We ran RPBE on CuBiS2 in Pnma (+3.6% biaxial strain in the (001) plane, other dimensions held) and found that its CBM effective mass is 0.44 m0.
We ran PBE+U on Eu$_{3}$Al$_{2}$P$_{4}$ in C2/c, monoclinic and found that its magnetic moment is 2.3 μB per atom.
We ran revTPSS on Mn2Te3 in R-3 (remark: doubtful: it includes the strain energy of another functional's geometry) and found that its heat of formation is -0.2 eV/atom.
When MgB$_{12}$C$_{2}$ in R$\bar{3}$m, rhombohedral is calculated with PET-OMAD-S (machine-learned potential), the atomic volume is 8 Å³/atom.
When GeSiO$_{4}$ in Cmmm, orthorhombic (+2% uniaxial deformation along [100], cell otherwise fixed) is calculated with DFT (PBEsol) (remark: without LO-TO splitting), the highest Γ-point phonon frequency is 852 cm⁻¹.
We ran PET-OMat-S (machine-learned potential) on BiScN2 in C2/m and found that its atomic volume is 14 Å³/atom.
When Sn$_{2}$Ge$_{3}$Te$_{5}$ in C2/m, monoclinic ((001)-plane biaxial strain: +0.5%) is calculated with DFT (PBEsol), the atomic volume is 28 Å³/atom.
We ran DFT (PBE) on GaAlN$_{2}$ in Cm, monoclinic and found that its calculated minimum direct band gap is 3.198 eV.
We ran PET-OMAD-S+D3(BJ) (machine-learned potential) on HgZnSeTe in P3m1 and found that its C44 is 13.20 GPa, its ν$_{H}$ is 0.396, its polycrystalline longitudinal sound velocity is 3.041 km s⁻¹, its transverse elastic wave velocity in the polycrystal is 1.261 km s⁻¹ and its Debye temperature from elastic wave velocities is 141.1 K.
When Ca2YNbO6 in Cc is calculated with r2SCAN meta-GGA, the heat of formation is -3.3 eV/atom.
When W$_{2}$TiMoSe$_{8}$ in Pmm2, orthorhombic (external pressure of 1.5 GPa) is calculated with rev-vdW-DF2, the D(E) averaged from about 0.4 eV below to about 0.4 eV above E$_{F}$ is 0.320 states/eV per atom.
When LuSc$_{2}$N$_{3}$ in Immm, orthorhombic (uniaxial strain ε = +2.4% along [001]) is calculated with MACE-MPA-0 (machine-learned potential), the lowest zone-center optical phonon frequency (negative if imaginary) is 162.9 cm⁻¹.
When SnGe$_{2}$SiO$_{8}$ in Pmmm, orthorhombic is calculated with r2SCAN meta-GGA (remark: without LO-TO splitting), the highest Γ-point phonon frequency is 918 cm⁻¹.
When beta-LiAl in Fd-3m is calculated with DFT (PBE), the lowest zone-center optical phonon frequency (negative if imaginary) is 268.5 cm⁻¹.
We ran DFT (PBE) on PbHfO2S in P4/mmm and found that its atomic volume is 18 Å³/atom.
We ran DFT (PBE) on SiO2 in I41/amd and found that its heat of formation is -2.6 eV/atom. Experiment gives SiO2 (phase not stated) a formation enthalpy of -217.7 kcal/mol (298 K, crystalline).